Cu2HgSiTe3S (space group Cm) by LDA (remark: doubtful: it includes the strain energy of another functional's geometry) -> mixing energy relative to Cu2HgSiTe4 and Cu2HgSiS4 in the I-42m structure 24.71 meV per atom